DFT results

Calculations on tetragonal Co2HfSi2 (I4/mmm) (-3% biaxial strain in the (100) plane) with DFT (PBEsol) yield a volume of 12.5 Å³/atom.
With r2SCAN meta-GGA, we obtain for monoclinic BiInS3 (P21/m) (-1.6% biaxial strain in the (010) plane) (remark: without LO-TO splitting) a highest zone-center phonon frequency of 320 cm-1.